DFT results

| crystal | symmetry | method | result |
|---|---|---|---|
| GaAu$_{4}$Pt$_{2}$ | I4/mmm | r2SCAN | current spin polarization (I$_{maj}$ − I$_{min}$)/(I$_{maj}$ + I$_{min}$) 0.00 %; lowest plasma frequency ω$_{p}$ along any direction 7.23 eV; highest Drude plasma frequency along any direction 8.20 eV; resistivity × mean free path (ρλ) 10.8 10⁻¹⁶ Ω m²; minimum ρλ over the transport axes 9.6 10⁻¹⁶ Ω m²; ρλ along the worst axis 11.4 10⁻¹⁶ Ω m² |
| Sr$_{3}$Ge$_{2}$N$_{2}$ | P2$_{1}$/m | r2SCAN+rVV10 | current spin polarization (I$_{maj}$ − I$_{min}$)/(I$_{maj}$ + I$_{min}$) 0.00 %; r.m.s. velocity on the Fermi surface 5.46 10⁵ m/s; lowest plasma frequency ω$_{p}$ along any direction 0.51 eV; resistivity × mean free path (ρλ) 50.4 10⁻¹⁶ Ω m²; minimum ρλ over the transport axes 17.5 10⁻¹⁶ Ω m²; maximum plasma energy ħω_p 3.91 eV |
| CoHf$_{3}$ | Cmcm | r2SCAN | current spin polarization (I$_{maj}$ − I$_{min}$)/(I$_{maj}$ + I$_{min}$) 0.00 %; lowest plasma frequency ω$_{p}$ along any direction 1.57 eV; highest Drude plasma frequency along any direction 2.50 eV; resistivity × mean free path (ρλ) 21.1 10⁻¹⁶ Ω m²; minimum ρλ over the transport axes 16.1 10⁻¹⁶ Ω m²; ρλ along the worst axis 34.0 10⁻¹⁶ Ω m² |